DFT results

gaseous Zr(OMe)4(SMe2)⁻, doublet, anion of: (dimethyl sulfide)tetramethoxozirconium; ωB97X-D3(BJ) (remark: more diffuse functions might bind the anion more; the ion is at best metastable); largest O–Zr–S bond angle 166 deg